compound  symmetry  case  method  remark  isotropic component of the aluminum-27 hyperfine interaction [MHz]  ²⁷Al dipolar hyperfine coupling b (A_∥ = a_iso + 2b) [MHz]
AlN  -  V_N–Zr_Al pair, charge -1, spin 1/2, about Cs symmetry, nucleus: Al with 4 N at 1.87 to 1.90 Å, 5.3 Å from the atom with the most spin, mean of 2 alike  r2SCAN on HSE06 geometries  the isotropic part lacks core polarization  30.1  1.95
ordered Hf0.5Zr0.5O2  Pc  Ta_Hf–Al_Hf pair, polar orthorhombic phase, Hf and Zr in alternate (001) planes, charge +1, spin 1/2, about C1 symmetry, nucleus: Al with 6 O at 1.91 to 1.98 Å, part of the defect, 1.95 Å from the atom with the most spin  DD-PBE0 on HSE06 geometries  the isotropic part lacks core polarization  -26.0  0.91
sapphire (Al2O3)  -  Co_Al, charge +1, spin 1/2, about C3 symmetry, nucleus: Al with 6 O at 1.84 to 1.98 Å, 2.8 Å from the atom with the most spin, mean of 3 alike  DD-PBE0 on HSE06 geometries  the isotropic part lacks core polarization  5.75  1.26
beta-Si3N4  -  Mg_Si–Al_Si pair, charge 0, spin 1/2, about C1 symmetry, nucleus: Al with 4 N at 1.79 to 1.96 Å, part of the defect, 4.65 Å from the atom with the most spin  DD-PBE0 on HSE06 geometries  the isotropic part lacks core polarization  -0.52  0.22
bixbyite In2O3  -  Mo_In–Al_In pair, charge +2, spin 1/2, on the In site with 6 O at a mean 2.18 Å and the In site with 6 O at a mean 2.19 Å, about C1 symmetry, nucleus: Al with 5 O at 1.83 to 1.97 Å, part of the defect, 3.53 Å from the atom with the most spin  DD-PBE0 on HSE06 geometries  rough, as it's sensitive to the k-mesh; the isotropic part lacks core polarization  3.92  0.56
wurtzite GaN  P63mc  Al on Ga's site next to Li on Ga's site, charge -1, spin 1/2, about C1 symmetry, nucleus: Al with 4 N at 1.83 to 1.92 Å, part of the defect, 3.87 Å from the atom with the most spin  DD-PBE0 on HSE06 geometries  the isotropic part lacks core polarization  -1.28  0.29
m-HfO2  -  Sn_Hf–Al_Hf pair, charge 0, spin 1/2, about C1 symmetry, nucleus: Al with 6 O at 1.85 to 2.11 Å, part of the defect, 2.11 Å from the atom with the most spin  PBEsol on HSE06 geometries  a lower, rearranged state exists; the isotropic part lacks core polarization  -15.3  0.48
4H-SiC  P6_3mc  Cl_C–Al_Si pair, 4H polytype, charge +1, spin 1/2, on the hexagonal site of C and the hexagonal site of Si, about Cs symmetry, nucleus: Al with 3 C at 1.91 Å and 1 Cl at 2.30 Å, part of the defect, 3.88 Å from the atom with the most spin  r2SCAN on HSE06 geometries  the isotropic part lacks core polarization  0.80  0.11